Computed values

| Formula | Space group | Theory | Remark | E<sub>f</sub> [eV per atom] |
|---|---|---|---|---|
| monoclinic Cd<sub>4</sub>HgS<sub>2</sub>Se<sub>3</sub> | Cm, monoclinic | PET-OMAD-S (machine-learned potential) | - | -0.51 |
| NaBaAgSnS4 | I-4 | PET-OMat-S (machine-learned potential) | - | -0.98 |
| Ca2Ni2Ge | C2/c | hybrid DFT (HSE06) | doubtful: it includes the strain energy of another functional's geometry | -0.40 |
| orthorhombic In<sub>5</sub>PAsSb<sub>3</sub> | Imm2, orthorhombic | r2SCAN+SOC | doubtful: it includes the strain energy of another functional's geometry | -0.26 |
| tetragonal V-Pt-Ga compound V<sub>2</sub>Pt<sub>9</sub>Ga | P4/mmm, tetragonal | WC | doubtful: it includes the strain energy of another functional's geometry | -0.48 |
| monoclinic potassium magnesium silver selenide KMgAgSe<sub>2</sub> | P2/c, monoclinic | DFT (r2SCAN) | - | -1.07 |
| monoclinic BaSF | C2/m, monoclinic | DFT-LDA | doubtful: it includes the strain energy of another functional's geometry | -2.83 |
| Mg2VO4 | Fd-3m | LAK | doubtful: it includes the strain energy of another functional's geometry | -2.90 |